Computed values

When Mn on Hf's site in monoclinic HfO2 in P21/c (charge -1, spin 2, about C1 symmetry, nucleus: O with 1 Mn at 1.93 Å and 2 Hf at 2.04 to 2.05 Å, 1.93 Å from the atom with the most spin) is calculated with HSE06, the ¹⁷O A-tensor eigenvalue of smallest magnitude is -1.57 MHz, the intermediate-magnitude principal value of the ¹⁷O hyperfine tensor is -3.27 MHz, the largest-magnitude principal value of the ¹⁷O hyperfine tensor is 3.94 MHz and the core-polarisation term of the isotropic ¹⁷O HFCC is -1.09 MHz.
We ran HSE06 on the carbon-germanium pair (C_O–Ge_Si) in alpha-quartz SiO2 in P3221 (charge 0, spin 1, about C1 symmetry, nucleus: O with 2 Si at 1.61 to 1.62 Å, 2.78 Å from the atom with the most spin) and found that its ¹⁷O A-tensor eigenvalue of smallest magnitude is -0.21 MHz, its intermediate-magnitude principal value of the ¹⁷O hyperfine tensor is 0.81 MHz, its largest-magnitude principal value of the ¹⁷O hyperfine tensor is -6.74 MHz and its core-polarisation term of the isotropic ¹⁷O HFCC is 2.09 MHz.